First-principles data

r2SCAN gives ZrTi2B4C(01-15) [R-3m] a work function of 3.91 eV.
r2SCAN predicts that the (101) surface of ReRuP [Pnma] has a work function of 4.82 eV.